## surface-fluorinated monoclinic HfO₂(-111) (F coverage: 18.3 atoms/nm²), top Hf atom (originally bonded to 6 F; already out on the surface, 6.3 Å from its lattice site), on a reconstructed surface, cell area 1.31 nm²
r²SCAN+rVV10 results
remark: the surface has many rebuilt forms, and lower ones may exist; the surface is metastable, as it has a lower form
Bader partial charge on the hafnium atom: 2.85 e
shortest Hf-surface bond distance, d_min: 2.19 Å

## (100) facet of HfF₄, top Hf atom (originally bonded to 6 F) carrying 3 OH (the surface has 3 F fewer), A = 1.52 nm² per surface cell
r²SCAN+rVV10 results
Bader partial charge on the hafnium atom: 2.83 e
net Bader charge of all ligands: -1.91 e
outward relaxation of the Hf atom: 0.06 Å
shortest Hf-surface bond distance, d_min: 2.07 Å
no. of Hf-surface bonds left: 3